DFT results

Compound; Space group; System; Theory; Result
Ga₂SeS; #31; (1 0 0)-oriented surface, 9.3 Å film; DFT (LDA); calculated smallest valence-to-conduction band gap at the same k-point 1.434 eV
WReB; #69; (1 1 0)-oriented surface, 6.1 Å film; DFT-PBE; near-Fermi-level density of states (DOS, window half-width ≈ 0.2 eV) 0.843 states/eV per atom
SnGe3Se4; -; sheet; HSE06@PBE; calculated band gap 1.5 eV
Cu₄SbAs; #99; As-site P, under +2.25% of biaxial strain in the (001) plane, 1 in 4; DFT-PBE; energy of substitution 0.2 eV